[r2SCAN+rVV10] a free-standing (101) film of 8 cation layers cut from polar orthorhombic (Pca21) Hf0.5Zr0.5O2, polar axis c, Hf and Zr in alternate planes, with 1 × (O added as a peroxide) on each face per 37 Å² cell (remark: not checked against measurements; it may have no barrier to the lower form; only metastable): average M–O_3c bond length on the negative polar face = 2.11 angstrom, mean net atomic charge from Bader analysis for oxygen bonded to 3 cations on the face at the negative end of the polarisation = -1.30 e, mean bond length of peroxide O bound to 1 cation (at the polarization's negative face) = 2.00 Å, mean Bader charge of peroxide O bound to 1 cation (at the polarization's negative face) = -0.62 e
[r2SCAN+rVV10] unsupported (201) nanosheet comprising 8 cationic layers of antipolar Pbca-ZrO2, indexed on a 10.1 × 5.3 × 5.1 Å cell, with 6 H2O taken up on each face per 75 Å² cell (remark: not checked against measurements): mean bond distance from surface O to its 3 nearest-neighbor cations = 2.11 angstrom, average Bader charge of surface O_3c = -1.31 e, average M–OH bond length for surface OH coordinated to 1 cation = 2.05 angstrom, mean net Bader charge of OH attached to 1 cation at the surface = -0.68 e, mean d(M–OH) for surface OH bonded to 2 cations = 2.19 angstrom, average q_Bader of surface OH bound to 2 cations = -0.70 e